Within DFT (PBE), In3PSb2 [I-4m2] (remark: without LO-TO splitting) is found to have a maximum zone-center phonon frequency (no LO-TO splitting) of 263 1/cm.
CSSc₂ [R3m, #160] was studied in PET-MAD-S 1.6 (machine-learned potential) (remark: without LO-TO splitting), where its maximum zone-center phonon frequency (no LO-TO splitting) equals 655 1/cm.
Within DFT (PBEsol), AsB₄P₂Sb [Pmm2, #25] (ε_[001] = +1%, uniaxial) (remark: without LO-TO splitting) is found to have a maximum zone-center phonon frequency (no LO-TO splitting) of 729 1/cm.
Within DFT (PBEsol), L10 iron palladium (remark: without LO-TO splitting) is found to have a maximum zone-center phonon frequency (no LO-TO splitting) of 250 1/cm.
Within MACE-MPA-0 (machine-learned potential), HfN₄VZr₂ [P4mm, #99] (remark: without LO-TO splitting) is found to have a maximum zone-center phonon frequency (no LO-TO splitting) of 593 1/cm.
GaN₄Sc₃ [P-43m, #215] was studied in DFT (PBEsol) (remark: without LO-TO splitting), where its maximum zone-center phonon frequency (no LO-TO splitting) equals 623 1/cm.
GaInSb₂ [P3m1, #156] was studied in PBE+D3(BJ) (remark: without LO-TO splitting), where its maximum zone-center phonon frequency (no LO-TO splitting) equals 222 1/cm.
Within DFT (LDA), disilicon dinitride oxide [Cmc2₁, #36] (+3% biaxial strain parallel to (001), zero out-of-plane strain) (remark: without LO-TO splitting) is found to have a maximum zone-center phonon frequency (no LO-TO splitting) of 1004 1/cm.